Simulation summary

Calculations on an In atom (bonded to 5 O; to 6 O without the defect; 2.96 Å from the defect) at interstitial H (charge +1; as a hydroxyl; nearest metals Ga at 2.5 Å, Ga at 2.5 Å, In at 2.7 Å, In at 2.7 Å and In at 3.0 Å) in a-InGaZnO$_{4}$ cooled at a rate of 3 × 10¹² K/s with r²SCAN (remark: not checked against measurements; a learned potential made the glass; without the cell's charged background, about 0.2 eV higher per unit of positive charge; with the core hole its sign may differ) yield a ΔE$_{B}$(In 1s, initial state) with respect to the pristine-film In average of 0.14 eV and an initial-state indium 1s core-electron binding energy minus that of the same atom without the defect of 0.15 eV.